Calculated properties

Crystal & Space group & Functional & Volume [Å3/atom] \\
\hline
V$_4$ZnGeC$_2$ & P$\bar{6}$m2, No. 187 & TM & 11.7 \\
Ge$_3$Sn$_2$SeTe$_4$ & I4mm, No. 107 & PBE0-1/3+SOC & 28.6 \\
ScZn2 & Fd-3m & PET-MAD-S 1.6 (machine-learned potential) & 16.4 \\
Li$_3$Ti$_3$Ir$_3$Sn$_2$Si & Imm2, No. 44 & r2SCAN+D3(BJ)-ATM & 14.6 \\
PtAu2Zn & Cmm2 & r2SCAN+D3(BJ) & 15.6 \\
intermetallic NiPtAl$_2$ & I$\bar{4}$m2, No. 119 & rVV10 & 13.8 \\
BeHF & I2$_1$2$_1$2$_1$, No. 24 & rVV10 & 10.3 \\
CaYIr2Rh2 & Imm2 & PET-OMAD-S (machine-learned potential) & 17.3 \\